Computed values

Be(0001) on TiSi(210) (FeB structure); r2SCAN+rVV10; metal–substrate distance: 1.77 angstrom
type-B CoSi2(111)/Si(111) contact with Pt dopant on the interfacial Co site, 0.65×10¹⁴ cm⁻²; r2SCAN (remark: the contact is strongly strained; an idealized interface; this method failed its lab check); segregation energy E_seg from the CoSi2 interior: 0.42 eV
MgSiAs2(001) [I-42d]/InP(100) [F-43m] heterointerface, fit 2; r2SCAN+rVV10 with dielectric-dependent hybrid r2SCAN band edges (remark: not checked against measurements); hole barrier from MgSiAs2 into InP: 0.05 eV; electron barrier from InP into MgSiAs2: 0.49 eV
BaTiF6(10-10) [R-3m] covered by HoHg(100) [Pm-3m]; r2SCAN+rVV10 (remark: this method failed a lab check: work of separation); work of separation: 1.42 J/m²
SrO(100) [Fm-3m] covered by PbSe(110) [Fm-3m]; r2SCAN+rVV10; work of separation: 0.56 J/m²; shortest interatomic distance across the interface: 2.34 angstrom; interface dipole potential: 1.36 eV
crystalline VZrC2 on amorphous HfO2 with 4.5 O/nm² between them; r2SCAN (remark: a learned potential made the glass); vacuum WF of the gate electrode with the dielectric removed: 4.665 eV
V2B3(010) [Cmcm]/Ta3I7(001) [Cmce] stack; r2SCAN+rVV10 with HSE06 band edges (remark: this method failed a lab check: a barrier's change between two metals on one substrate); Schottky barrier height for electrons: 0.51 eV; Schottky barrier height for holes: 0.74 eV
Ba2ZrS4(001) [I4/mmm] covered by TaC(100) [Fm-3m]; r2SCAN+rVV10 (remark: this method failed a lab check: work of separation); work of separation: 0.77 J/m²
Cu2ZnSnSe4(100) [I-4] covered by ScPd3(100) [Pm-3m]; r2SCAN+rVV10 (remark: this method failed a lab check: work of separation); work of separation: 2.07 J/m²
P63/mmc Ru(0001) on I-42d ZnSnAs2(110); r2SCAN+rVV10; shortest interatomic distance across the interface: 2.37 angstrom; interface dipole potential: 0.60 eV
Ti2N(101)/W(110) interface; r2SCAN+rVV10; work of separation: 3.78 J/m²; interfacial work of adhesion (bounded above by 2γ of the metal): 3.78 J/m²; angle of contact: 92 degrees; metal–substrate distance: 2.08 angstrom
Si(100) covered by ZrSi2, with W segregation; r2SCAN with HSE06 band edges (remark: this method failed its lab check); Schottky barrier height for electrons: 0.24 eV; Schottky barrier height for holes: 0.88 eV